Calculated properties

c-In2O3, zinc on the indium site next to a hydrogen interstitial, on the In site with 6 O neighbours at a mean 2.19 Å, net spin 1 μB at charge +1 and 0 μB at charge 0, in a metastable form at charge 0 / DD-r2SCAN / transition level above valence band (+1/0) 1.08 eV / transition level below conduction band (+1/0) 2.44 eV